lithium magnesium nitride, film, in (101) orientation,, roughly 12 Å in thickness, outermost Li sites occupied by K | GGA-PBE | electron affinity: 1.36 eV
TiFe in Pm-3m, (110) surface, 6.2 Å film | r²SCAN (remark: doubtful) | work function: 4.60 eV
Al₈CuMo₂Ni in P4/mmm | r2SCAN+rVV10 | density of states within about 0.4 eV of the Fermi energy: 0.179 states/eV per atom
Al₃As₂N in I4̄m2, (100) surface, 5.6-Å-thick slab | PET-OMAD-S (machine-learned potential) | surface formation energy: 0.84 J m⁻²